With PBE, we obtain for homoepitaxial growth of Pd on Pd(100) strained by +2%, at 430 K and a flux of 0.3 ML s⁻¹ a terrace barrier of 0.750 eV and a descent barrier of 0.844 eV. With r2SCAN, we obtain for CrVO5 (space group C2) a largest atomic moment of 0.74 μB, a magnetisation of 0.00 T and a lead of parallel spins over the best other order of -1 meV per magnetic atom.